- tetragonal CuLaLu$_2$ [P4mm, #99]: SevenNet-l3i5 (machine-learned potential) lowest optical-branch frequency at the BZ center (negative for an imaginary mode) 44.49 cm⁻¹
- trigonal C$_4$SiTiV$_2$ [P3m1, #156], uniaxial strain ∥ [0001]: +0.75%: HSE06 lowest optical-branch frequency at the BZ center (negative for an imaginary mode) 107.1 cm⁻¹